Simulation summary

HSE06+SOC predicts that electrons in Sr3SnSe4 in P4/mmm has a Seebeck coefficient at 300 K (doping 1e+18 per cm³) of -417 μV/K, a Seebeck coefficient at 300 K (doping 1e+19 per cm³) of -221 μV/K and a Seebeck coefficient at 300 K (doping 1e+20 per cm³) of -55 μV/K.
r²SCAN gives CaPd2Si2 in I4/mmm a superconducting gap of 0.093 meV, a London penetration depth of 44 nm, a coherence length of 960 nm, a Sommerfeld coefficient with phonon enhancement of 8.6 mJ/(K² mol of formula units), a states of both spins at Fermi level of 0.50 per eV per atom and a plasma energy of 5.3 eV.